Computed values

Nb5Si2As (space group I4/mcm) | r2SCAN | phonon-limited resistivity at 300 K along the most conductive direction (r2SCAN, with any spin-orbit correction) 23.63 μΩ·cm
D88 Zr₅Si₃ | r2SCAN | phonon-limited resistivity at 300 K along the most conductive direction (r2SCAN, with any spin-orbit correction) 25.48 μΩ·cm
Ca3Rh4Ga4 (space group I-43m) | r2SCAN | phonon-limited resistivity at 300 K along the most conductive direction (r2SCAN, with any spin-orbit correction) 72.24 μΩ·cm
Ti₄NbN₄ (space group I4/m) | r2SCAN | phonon-limited resistivity at 300 K along the most conductive direction (r2SCAN, with any spin-orbit correction) 32.21 μΩ·cm